Computed values

| crystal | symmetry | functional | formation energy from the elements [eV atom⁻¹] |
|---|---|---|---|
| Mg3Au2Zn | P4/mmm | BLYP | -0.53 |